KSmPdO3 (space group C2/m), at 300 K by r²SCAN -> κ-weighted median phonon group velocity for transport along the least conductive direction 1.7 km/s, median phonon scattering time for heat-carrying modes in the direction of poorest heat conduction 15 ps
MnPtTeO6 (space group P-31c), at 600 K by r2SCAN+U -> κ-weighted median phonon group velocity for transport along the least conductive direction 1.6 km/s, median phonon scattering time for heat-carrying modes in the direction of poorest heat conduction 8.5 ps
CoV2S6 (space group C2/m), absolute temperature 300 K by r2SCAN+rVV10 -> median group velocity of heat-carrying phonons along the direction of highest thermal conductivity 2.7 km/s, τ_median of heat carriers along the axis of largest κ 12 ps
MnGaSe3 (space group Cmc21), at 600 K by r2SCAN+rVV10 -> median group velocity of heat-carrying phonons along the direction of highest thermal conductivity 1.5 km/s, τ_median of heat carriers along the axis of largest κ 5.1 ps
Cu2WO5 (space group C2/m), at 300 K by r²SCAN -> median group velocity of heat-carrying phonons along the direction of highest thermal conductivity 2.0 km/s, τ_median of heat carriers along the axis of largest κ 3.0 ps
WMoSe4 (space group P-6m2), at 600 K by r2SCAN+rVV10 -> κ-weighted median phonon group velocity for transport along the least conductive direction 1.3 km/s, median phonon scattering time for heat-carrying modes in the direction of poorest heat conduction 49 ps
CuPtPS2 (space group Cmc21), at 600 K by r²SCAN -> κ-weighted median phonon group velocity for transport along the least conductive direction 2.0 km/s, median phonon scattering time for heat-carrying modes in the direction of poorest heat conduction 28 ps
Na2MgCl4 (space group Pbam), absolute temperature 300 K by r²SCAN -> median group velocity of heat-carrying phonons along the direction of highest thermal conductivity 1.8 km/s, τ_median of heat carriers along the axis of largest κ 1.3 ps
AmOBr (space group P4/nmm), at 600 K by r2SCAN+rVV10 -> κ-weighted median phonon group velocity for transport along the least conductive direction 0.84 km/s, median phonon scattering time for heat-carrying modes in the direction of poorest heat conduction 4.8 ps
HfNBr (space group Pmmn), absolute temperature 300 K by r2SCAN+rVV10 -> κ-weighted median phonon group velocity for transport along the least conductive direction 1.2 km/s, median phonon scattering time for heat-carrying modes in the direction of poorest heat conduction 58 ps
Hf2ZrS6 (space group C2/m), at 300 K by r2SCAN+rVV10 -> κ-weighted median phonon group velocity for transport along the least conductive direction 1.6 km/s, median phonon scattering time for heat-carrying modes in the direction of poorest heat conduction 51 ps
Th2N2Te (space group I4/mmm), absolute temperature 600 K by r²SCAN -> median group velocity of heat-carrying phonons along the direction of highest thermal conductivity 1.9 km/s, τ_median of heat carriers along the axis of largest κ 4.1 ps